Simulation summary

Ca4NiSe5 (R-3m, #166) was studied in r2SCAN, where its volume equals 24.0 Å³/atom.

Within r2SCAN, ordered Ta0.5Nb0.5O2 (R3m, #160) is found to have a density of states within about 0.2 eV of the Fermi level of 0.881 states/eV per atom.